Calculated properties

When monoclinic PdAuCu3 (C2/c) (+4.5% shear strain between [010] and [100]) is calculated with HSE06, the theoretical VBM–CBM gap is 0.00 eV.
We ran TASK on rhombohedral Rh4Fe (R-3m) (at 12 GPa) and found that its D(E) averaged from about 0.2 eV below to about 0.2 eV above EF is 1.099 states/eV per atom.
When triclinic C16H10O4S10 (P-1) is calculated with r²SCAN+D3(BJ), the maximum first-shell C–neighbour separation r_max is 1.498 Å.
We ran r2SCAN on cubic MnAu2Ga (Fm-3m) and found that its bulk elastic modulus is 120 GPa.
When rhombohedral PdAu (R-3m) (+1.5% biaxial strain in the (11-20) plane) is calculated with r2SCAN, the unit-cell edge length a is 2.877 Å, the cell length c is 14.01 Å, the density ρ is 15.29 g/cm^3, the ⟨dNN⟩ is 2.812 Å, the shortest bond length from Au to its first coordination sphere is 2.812 Å and the maximum first-shell Au–neighbour separation r_max is 2.877 Å.
When trigonal Mn2Al2Si (P-3m1) is calculated with MACE-MPA-0 (machine-learned potential), the ΔHf is -0.24 eV per atom.
When orthorhombic Sr4Zn3Si (Pmm2) is calculated with optPBE-vdW, the ΔHf is -0.31 eV per atom.
When a nanosheet of VOCl (vanadium(III) oxychloride) is calculated with PBEsol, the work function is 5.20 eV.
When monoclinic PdCo2Pt5Ni2 (P2/m) is calculated with PBEsol, the bulk elastic modulus is 251 GPa.
When orthorhombic Cs4Au2AsP (Amm2) (-0.8% uniaxial strain along [100]) is calculated with r2SCAN, the average electron effective mass is 0.41 m₀.
We ran r2SCAN on tetragonal Ba5Sb2OS (P4/mmm) and found that its average volume per atom is 36.7 Å3/atom.
We ran LDA on C32H34N2O2S2 (P-1) (at 1.5 GPa) (remark: doubtful) and found that its hole eff. mass (directional harmonic avg.) is 6.104 m₀.
We ran PBEsol on scheelite-type scandium vanadate (I41/a) (+1% biaxial strain in the (001) plane, other dimensions held) and found that its E(ε) − E(0) is 2.571 meV/atom and its half-trace of the in-plane stress tensor (compression negative) is 4.199 GPa.
We ran HSE06 on LiSb3O4F2 (Amm2) and found that its ⟨dNN⟩ is 2.115 Å, its unit-cell edge length a is 5.164 Å and its lattice parameter b is 5.170 Å.
We ran r²SCAN+D3(BJ) on trigonal InSiTe3 (P-31m) and found that its unit-cell edge length a is 7.075 Å, its cell length c is 7.216 Å, its density ρ is 5.582 g/cm^3, its ⟨dNN⟩ is 2.568 Å, its shortest bond length from Si to its first coordination sphere is 2.308 Å and its maximum first-shell Si–neighbour separation r_max is 2.507 Å.
When orthorhombic SrMgSn2Se4 (Cmmm) is calculated with HSE06 (remark: doubtful: it includes the strain energy of another functional's geometry), the ΔE vs. P2/m order is -54.92 meV/atom.
When Cs2NaVClF5 (I4mm) (spins alternating (110) planes) is calculated with HSEsol, the magnetization M is 0.00 μ_B/atom.
When rhombohedral Sn2InN (R3m) is calculated with MS2, the theoretical VBM–CBM gap is 0.00 eV.
When BaMgZnGa2 (F222) is calculated with r2SCAN, the ΔHf is -0.38 eV per atom.
We ran HSE06 on cubic La6C2InSb (Fm-3m) (remark: without LO-TO splitting) and found that its highest phonon wavenumber at q = 0 (without LO–TO splitting) is 385 cm⁻¹.
When tetragonal Sc4BSb2 (I4/mmm) is calculated with HSE06, the D(E) averaged from about 0.2 eV below to about 0.2 eV above EF is 0.527 states/eV per atom.
We ran r2SCAN on orthorhombic Ca3GdNP2 (Immm) and found that its magnetization M is 1.00 μ_B/atom.
We ran HSE06 on orthorhombic RuSnPb (Ima2) and found that its ΔHf is 0.02 eV per atom.
When rhombohedral Ba2ZnB2O6 (R-3m) is calculated with WC, the min. optical phonon freq. at Γ (imag. as negative) is 62.56 cm⁻¹.